* MgAs2Te4 (R-3m): r2SCAN and r2SCAN+rVV10 ε(0) 126.0
* CoO$_5$RuSr (No. 15): r2SCAN+U and HSE06 ε(0) 37.0